Calculated properties

1. LaSb3S6 (space group P2_1/m): r²SCAN+rVV10 theoretical density 4.52 g/cm³, decomposition energy ΔEd (compound minus competing phases) 4 meV per atom, cohesive energy Ec 3.98 eV atom⁻¹
2. orthorhombic neodymium manganite: r²SCAN+U formation energy per atom -2.97 eV atom⁻¹
3. B2 ScIr (space group Pm-3m): r2SCAN theoretical density 11.88 g/cm³, decomposition energy ΔEd (compound minus competing phases) -122 meV per atom, cohesive energy Ec 6.70 eV atom⁻¹, Fermi-level density of states 0.19 per eV per atom
4. pseudobrookite-type magnesium dititanate: r²SCAN+rVV10 theoretical density 3.68 g/cm³, decomposition energy ΔEd (compound minus competing phases) 8 meV per atom, cohesive energy Ec 6.55 eV atom⁻¹; vs observed: density = 3.66 g/cm³
5. ZnTiV(PO4)3 (space group R3c): r²SCAN+U (remark: the magnetic order is undecided) maximum atomic magnetic moment μ_max 1.49 μ_B, μ0M 0.11 T, energy of the lowest non-ferromagnetic order relative to the ferromagnetic state 0.0 meV per magnetic atom
6. Sc2CoZn (space group P4/mmm): r2SCAN maximum atomic magnetic moment μ_max 1.38 μ_B, μ0M 0.00 T, unsigned degree of spin polarisation at EF 0.00 %, energy of the lowest non-ferromagnetic order relative to the ferromagnetic state -12 meV per magnetic atom
7. tetragonal lead bismuth niobate: HSE06 theoretical lowest direct bandgap 3.51 eV
8. Ca2Pt3Sb4 (space group I4/mmm): r2SCAN mean atomic volume 23.4 Å^3/atom
9. Si(SO4)2 (space group C2/c): r²SCAN+rVV10 mean atomic volume 12.5 Å^3/atom
10. Cu2VO3(AsO4) (space group Cc): r²SCAN+U mean atomic volume 13.1 Å^3/atom
11. (110)-oriented CuNbO3 surface (space group C2/m): r²SCAN+U surface energy per unit area 0.59 J m⁻²
12. (211)-oriented Sc4Ni4Ge7 surface (space group I4/mmm), nonmagnetic calculation: r2SCAN vacuum work function 4.18 eV
13. Ga4V2O9 (space group C2/m), temperature: 300: Boltzmann equation in r²SCAN+U mean phonon Γ/ω (r2SCAN+U, 300 K) 1.2 %, off-diagonal share of the phonon thermal conductivity at 300 K in an r2SCAN+U BTE calculation 4.23 %
14. Ge2Se3 (space group R-3m): r²SCAN+rVV10 theoretical density 5.74 g/cm³, decomposition energy ΔEd (compound minus competing phases) 75 meV per atom, cohesive energy Ec 3.45 eV atom⁻¹, Fermi-level density of states 0.44 per eV per atom
15. Sb2AsS2 (space group C2/m): r²SCAN with independent particles and HSE06's gap, at long wavelengths independent-particle birefringence Δn in the long-wavelength limit 0.232, independent-particle refractive index in the long-wavelength limit 4.16
16. BaLaAlO4 (space group P2_12_12_1): HSE06 theoretical lowest direct bandgap 6.09 eV, theoretical electronic band gap Eg with SOC included 6.07 eV, theoretical density 5.86 g/cm³, decomposition energy ΔEd (compound minus competing phases) -2 meV per atom
17. Zr3Co3Ga (space group Cmcm): r2SCAN theoretical VBM–CBM gap 0.00 eV
18. Rb2Au4Cd5 (space group Fmmm): r²SCAN, with independent particles 193 nm k value of the film 0.93, film refractive index at 193 nm 0.82
19. (30-32)-oriented TmIrSn surface (space group P-62m): r2SCAN surface energy per unit area 1.35 J m⁻²
20. Ti3Re (space group Immm): r2SCAN formation energy per atom -0.27 eV atom⁻¹
21. Ca2La3N4 (space group C2/m): LDA net spin moment 0.00 μB per atom
22. Hf6C (space group P-3m1): r2SCAN formation energy per atom -0.31 eV atom⁻¹
23. SrNb6O16 (space group Amm2): DD-r²SCANH with spin-orbit coupling bandgap difference (lowest direct − fundamental, DD-r2SCANH) 0.65 eV
24. ScNbGaC (space group P-6m2): r2SCAN mean atomic volume 15.4 Å^3/atom